Computed values

| compound | symmetry | case | theory | remark | result | measured |
|---|---|---|---|---|---|---|
| half-Heusler TiPtGe | F-43m | substitutional tellurium impurity at the germanium site, 12.5% Te doping | DFT (PBEsol) | doubtful: the moment doesn't fit the electron count, so bands are partly filled on this k-mesh | total spin moment per cell 0.859 Bohr magnetons; largest atomic spin magnetic moment 0.097 Bohr magnetons | - |
| InCuGa2O4 | C2/m | neutral gallium-on-copper antisite defect, 32-site supercell, all Δμ = 0 relative to the elemental phases | DFT (PBEsol) | - | E_f -0.83 eV | - |
| Ti2TaNi | P4/mmm | - | MACE-MPA-0 (machine-learned potential) | doubtful: it relaxed to a cell whose proportions differ from the given one's by over 8% | formation energy -0.18 eV atom⁻¹ | - |
| BaScP2O8 | P-3m1 | Si substituting for P, 1 in 6 | hybrid DFT (HSE06) | - | D(E) averaged from about 0.4 eV below to about 0.4 eV above E_F 0.580 states/eV per atom | - |
| TiV5Sb2 | P-4m2 | neutral titanium-on-vanadium antisite defect (site 1 of 2), 32-site supercell, all Δμ = 0 relative to the elemental phases | DFT (PBEsol) | - | E_f -0.10 eV | - |
| MgBe2Se3 | Cc | - | DFT (r2SCAN) | - | calculated bandgap 3.18 eV | - |
| Ga3Al2P2Sb3 | Cm | (010) surface, 4.1 Å film | DFT (PBEsol) | - | calculated lowest direct bandgap 1.432 eV | - |
| ilmenite-type MgSiO3 | - | - | DD-r²SCANH | - | calculated width of the largest electronic gap close to E_F 10.30 eV; calculated E_gap (HOMO-LUMO) 10.30 eV | MgSiO3 (enstatite, Pbca): band gap 8.8 eV (300 K, normal-incidence specular reflectance) |
| UOS | P4/nmm | (100) face, 3.7-Å-thick slab | hybrid DFT (HSE06) | - | magnetization M 0.67 μ_B/atom | - |
| TaMo2MnRu2 | I4/mmm | - | HISS | doubtful: it includes the strain energy of another functional's geometry | Ta3MnRu2–Mo3MnRu2 mixing energy (P4/mmm endmembers as reference) 246.5 meV/atom | - |
| AgSn4Sb5 | I4/mmm | - | DFT (r2SCAN) | - | D(E) averaged from about 0.4 eV below to about 0.4 eV above E_F 0.473 states/eV per atom | - |
| In3Al3N4P2 | P1 | neutral aluminum vacancy (site 2 of 3), simulation box of 24 atoms | DFT (r2SCAN) | - | total spin moment per cell 1 Bohr magnetons; largest atomic spin magnetic moment 0.180 Bohr magnetons | - |
| Hf6Sb2As | - | (10-10) film, slab thickness of about 13 Å, indexed in the ordered cell, Hf atoms nearest the surface replaced with Nb | DFT (LDA) | - | D(E) averaged from about 0.2 eV below to about 0.2 eV above E_F 0.754 states/eV per atom | - |
| PuPt2Si2 | P4/nmm | - | DFT (r2SCAN) | not the ground state | magnetization M 1.04 μ_B/atom | - |
| HfTa3C2 | C2/m | - | PET-OMAD-S (machine-learned potential) | - | formation energy -0.66 eV atom⁻¹ | - |
| TiPtSe4 | C2/m | - | r²SCAN+D3(BJ) | - | volume per atom 21.6 Å³/atom | - |